DFT results

crystal	space group	theory	result
AcLaTl₂Se₄	P2/m	HSE	mean distance from Se to its 6 nearest neighbours 3.236 Å
La₈P₄Se₃	C2/m	r²SCAN	mean distance from Se to its 6 nearest neighbours 3.053 Å
Zr₄TeSe₃	Pmm2	GGA-PBEsol	mean distance from Se to its 6 nearest neighbours 2.746 Å
PbGe3STe2Se	Cm	GGA-PBEsol	mean distance from Se to its 6 nearest neighbours 2.956 Å; mean distance from Te to its 6 nearest neighbours 3.014 Å